Calculated properties

At the DFT-PBEsol level, hcp yttrium shows a cell length a of 3.598 Å, a lattice constant c of 5.594 Å, a crystal density of 4.707 g/cm3, an avg. NN distance r$_{NN}$ of 3.484 Å, a shortest Y–neighbor distance in the first coordination shell of 3.484 Å and a d$_{max}$ from Y to its first coordination shell of 3.598 Å. In experiments on it, a = 3.65 Å (hexagonal) and the density is 4469 kg/m³ (293 K).